Computed values

Task: estimate the r2SCAN result for an In atom (bonded to 6 O; 3.21 Å from the defect) at interstitial H (charge +1; as a hydroxyl; nearest metals In at 2.4 Å, In at 2.6 Å, Zn at 2.8 Å, Zn at 2.8 Å and Ga at 2.8 Å) in amorphous InGaZnO4 (cooled at 270 K/ps) (remark: not checked against measurements; a learned potential made the glass; without the cell's charged background, about 0.2 eV higher per unit of positive charge; with the core hole its sign may differ).
Answer: ΔEB(In 1s, initial state) with respect to the pristine-film In average 0.11 eV and initial-state contribution to the In 1s binding energy shift, referenced to the same atom with no defect present 0.18 eV